Simulation summary

trigonal AuSn$_{2}$ intermetallic (P$\bar{3}$m1) was studied in r2SCAN+rVV10, where its degree of current spin polarization (negative when minority-spin dominated) equals 0.00 %, its root-mean-square band velocity at E$_{F}$ equals 13.54 10⁵ m/s, its smallest unscreened plasma frequency for any polarisation direction equals 7.53 eV, its product of bulk resistivity and electron mean free path equals 8.9 10⁻¹⁶ Ω m², its best-axis resistivity scaling figure of merit ρ$_{0}$ × λ equals 8.0 10⁻¹⁶ Ω m² and its ρλ along the worst axis equals 11.5 10⁻¹⁶ Ω m².
Within r2SCAN meta-GGA, tetragonal Sc$_{3}$HfN$_{4}$ (scandium hafnium nitride) (I4/mmm) is found to have a degree of current spin polarization (negative when minority-spin dominated) of 0.00 %, a smallest unscreened plasma frequency for any polarisation direction of 4.74 eV, a maximum plasma frequency over all directions of 5.25 eV, a product of bulk resistivity and electron mean free path of 16.7 10⁻¹⁶ Ω m², a best-axis resistivity scaling figure of merit ρ$_{0}$ × λ of 15.9 10⁻¹⁶ Ω m² and a ρλ along the worst axis of 18.7 10⁻¹⁶ Ω m².
Within r2SCAN meta-GGA, Y2ThRu6 (R-3m) is found to have a degree of current spin polarization (negative when minority-spin dominated) of 9 %, a smallest unscreened plasma frequency for any polarisation direction of 1.80 eV, a maximum plasma frequency over all directions of 2.87 eV, a product of bulk resistivity and electron mean free path of 20.2 10⁻¹⁶ Ω m², a best-axis resistivity scaling figure of merit ρ$_{0}$ × λ of 16.8 10⁻¹⁶ Ω m² and a ρλ along the worst axis of 33.7 10⁻¹⁶ Ω m².
cubic PoTe (Fm$\bar{3}$m) was studied in r2SCAN+rVV10, where its degree of current spin polarization (negative when minority-spin dominated) equals 0.00 %, its root-mean-square band velocity at E$_{F}$ equals 17.20 10⁵ m/s, its smallest unscreened plasma frequency for any polarisation direction equals 11.28 eV, its product of bulk resistivity and electron mean free path equals 6.7 10⁻¹⁶ Ω m², its best-axis resistivity scaling figure of merit ρ$_{0}$ × λ equals 6.7 10⁻¹⁶ Ω m² and its ρλ along the worst axis equals 6.7 10⁻¹⁶ Ω m².